Computed values

PET-OMat-S+D3(BJ) (machine-learned potential) predicts that In4Se3S (space group P3m1) has an atomic volume of 28.5 Å³/atom.
PET-OMAD-S (machine-learned potential) gives Ti5W4Ir (space group P4/mmm) an atomic volume of 15.3 Å³/atom.